Computed values

1. low-cristobalite SiO2 (101) facet terminated by single silanols at 4.9/nm², Si atom (in H3OSi; bonded to 2 H and O, and to O of the surface) of the adsorbed product of the step O-SiH2I* + H2O → O-SiH2(OH)* + HI (earlier: SiH2I2 binds at O-H and loses I as HI), coverage 0.61 per nm²: PBEsol ΔSCF on r2SCAN+rVV10 geometries (remark: not checked against measurements; the product may have lower forms) E_B(Si 2p3/2) − E_B(Si 2p3/2, Si bonded to 2 H and 2 I in SiH2I2 gas) -0.27 eV